Calculations on NiIrPt (P4/nmm) with r2SCAN meta-GGA yield an electric field gradient Vzz at Ir of 2.87 ×10²¹ V/m² and an asymmetry parameter of the electric field gradient at Ir of 0.00. With r2SCAN meta-GGA, we obtain for AuIn8Bi2 (C2/m) an electric field gradient Vzz at Au of -5.36 ×10²¹ V/m², an asymmetry parameter of the electric field gradient at Au of 0.84, an Au quadrupolar coupling magnitude of 70.9 MHz and a maximum gold nuclear quadrupole resonance (NQR) frequency of 39.4 MHz. With r2SCAN meta-GGA, we obtain for ScPd6Au2 (P42/mnm) an electric field gradient Vzz at Au of -9.28 ×10²¹ V/m² and an asymmetry parameter of the electric field gradient at Au of 0.11. Calculations on Pd6AuAl2 (C2/m) with r2SCAN meta-GGA yield an electric field gradient Vzz at Au of 10.8 ×10²¹ V/m², an asymmetry parameter of the electric field gradient at Au of 0.96, an Au quadrupolar coupling magnitude of 143 MHz and a maximum gold nuclear quadrupole resonance (NQR) frequency of 81.7 MHz. Calculations on Ca2Pd3PtAl4 (P-4m2) with r2SCAN meta-GGA yield an electric field gradient Vzz at Pt of 14.3 ×10²¹ V/m² and an asymmetry parameter of the electric field gradient at Pt of 0.00. Calculations on Hg(PF6)Cl (C2) with r²SCAN+rVV10 yield an electric field gradient Vzz at Hg of -33.1 ×10²¹ V/m², an asymmetry parameter of the electric field gradient at Hg of 0.29, a Hg quadrupolar coupling magnitude of 309 MHz and a maximum mercury nuclear quadrupole resonance (NQR) frequency of 157 MHz. Calculations on Sr4Pt2Au (R-3m) with r2SCAN meta-GGA yield an electric field gradient Vzz at Pt of -2.71 ×10²¹ V/m², an asymmetry parameter of the electric field gradient at Pt of 0.00, an electric field gradient Vzz at Au of -2.19 ×10²¹ V/m², an asymmetry parameter of the electric field gradient at Au of 0.00, an Au quadrupolar coupling magnitude of 28.9 MHz and a maximum gold nuclear quadrupole resonance (NQR) frequency of 14.5 MHz. Calculations on Hf3Au4Ge2 (P-62m) with r2SCAN meta-GGA yield an electric field gradient Vzz at Hf of -8.01 ×10²¹ V/m², a Hf quadrupolar coupling magnitude of 652 MHz and a maximum hafnium nuclear quadrupole resonance (NQR) frequency of 140 MHz. With r2SCAN meta-GGA, we obtain for Y2IrPdAl4 (Amm2) an electric field gradient Vzz at Ir of -7.48 ×10²¹ V/m², an asymmetry parameter of the electric field gradient at Ir of 0.55, an Ir quadrupolar coupling magnitude of 148 MHz and a maximum iridium nuclear quadrupole resonance (NQR) frequency of 77.4 MHz. Calculations on Mg4HgI8 (C2/m) with r²SCAN+rVV10 yield an electric field gradient Vzz at Hg of -1.09 ×10²¹ V/m², an asymmetry parameter of the electric field gradient at Hg of 0.47, a Hg quadrupolar coupling magnitude of 10.2 MHz and a maximum mercury nuclear quadrupole resonance (NQR) frequency of 5.28 MHz. With r2SCAN meta-GGA, we obtain for SrPtAu (Imma) an electric field gradient Vzz at Pt of -24.8 ×10²¹ V/m² and an asymmetry parameter of the electric field gradient at Pt of 0.07. Calculations on RaOsO3 (P63/mmc) with r2SCAN meta-GGA yield an electric field gradient Vzz at Os of 15.9 ×10²¹ V/m², an asymmetry parameter of the electric field gradient at Os of 0.00, an Os quadrupolar coupling magnitude of 331 MHz and a maximum osmium nuclear quadrupole resonance (NQR) frequency of 165 MHz. Calculations on TiNbRhIr (I-4m2) with r2SCAN meta-GGA yield an electric field gradient Vzz at Ir of 0.68 ×10²¹ V/m² and an asymmetry parameter of the electric field gradient at Ir of 0.00. Calculations on CaRh2IrC (P4/mmm) with r2SCAN meta-GGA yield an electric field gradient Vzz at Ir of -16.0 ×10²¹ V/m², an asymmetry parameter of the electric field gradient at Ir of 0.00, an Ir quadrupolar coupling magnitude of 315 MHz and a maximum iridium nuclear quadrupole resonance (NQR) frequency of 158 MHz. Calculations on YIrC (P42/mmc) with r2SCAN meta-GGA yield an electric field gradient Vzz at Ir of -73.9 ×10²¹ V/m², an asymmetry parameter of the electric field gradient at Ir of 0.15, an Ir quadrupolar coupling magnitude of 1459 MHz and a maximum iridium nuclear quadrupole resonance (NQR) frequency of 732 MHz. Calculations on Ba4LaIn5 (P4/mmm) with r2SCAN meta-GGA yield an electric field gradient Vzz at La of 10.6 ×10²¹ V/m², an asymmetry parameter of the electric field gradient at La of 0.00, a La quadrupolar coupling magnitude of 53.0 MHz and a maximum lanthanum nuclear quadrupole resonance (NQR) frequency of 11.4 MHz. With r2SCAN meta-GGA, we obtain for MgAg2Au2 (C2/m) an electric field gradient Vzz at Au of -6.67 ×10²¹ V/m², an asymmetry parameter of the electric field gradient at Au of 0.81, an Au quadrupolar coupling magnitude of 88.3 MHz and a maximum gold nuclear quadrupole resonance (NQR) frequency of 48.7 MHz. With r2SCAN meta-GGA, we obtain for Ba3YbRuIrO9 (P63mc) an electric field gradient Vzz at Ir of 35.8 ×10²¹ V/m² and an asymmetry parameter of the electric field gradient at Ir of 0.17. Calculations on MgZrAu (P63/mmc) with r2SCAN meta-GGA yield an electric field gradient Vzz at Zr of 0.21 ×10²¹ V/m². With r2SCAN meta-GGA, we obtain for Hf3Ni2AuZn3 (P-62m) an electric field gradient Vzz at Au of 17.1 ×10²¹ V/m², an asymmetry parameter of the electric field gradient at Au of 0.00, an Au quadrupolar coupling magnitude of 227 MHz and a maximum gold nuclear quadrupole resonance (NQR) frequency of 113 MHz. Calculations on LuPtGe (Pnma) with r2SCAN meta-GGA yield an electric field gradient Vzz at Pt of 14.9 ×10²¹ V/m² and an asymmetry parameter of the electric field gradient at Pt of 0.12. Calculations on PtAg2Au6 (C2/m) with r2SCAN meta-GGA yield an electric field gradient Vzz at Pt of 2.16 ×10²¹ V/m² and an asymmetry parameter of the electric field gradient at Pt of 0.60. With r2SCAN meta-GGA, we obtain for Ba3Ag9Au2 (Immm) an electric field gradient Vzz at Au of 18.5 ×10²¹ V/m², an asymmetry parameter of the electric field gradient at Au of 0.14, an Au quadrupolar coupling magnitude of 244 MHz and a maximum gold nuclear quadrupole resonance (NQR) frequency of 122 MHz. With r2SCAN meta-GGA, we obtain for Cs2HgF6 (P63mc) an electric field gradient Vzz at Hg of 2.01 ×10²¹ V/m², an asymmetry parameter of the electric field gradient at Hg of 0.01, a Hg quadrupolar coupling magnitude of 18.8 MHz and a maximum mercury nuclear quadrupole resonance (NQR) frequency of 9.41 MHz.